Computed values

Task: estimate the HSE06 result for Zn2CdHgAs8 in C222 (remark: doubtful: it includes the strain energy of another functional's geometry).
Answer: alloy formation enthalpy from the F222 parent compounds ZnCdAs4 and ZnHgAs4 0.033 meV/atom